{"formula": "BeMgZn2S4", "sg": "P-42m", "xc": "PBEsol+D3", "remark": "doubtful: it includes the strain energy of another functional's geometry", "energy of mixing from BeZn3S4 and BeMg3S4 in the P-43m structure [meV/atom]": 14.48}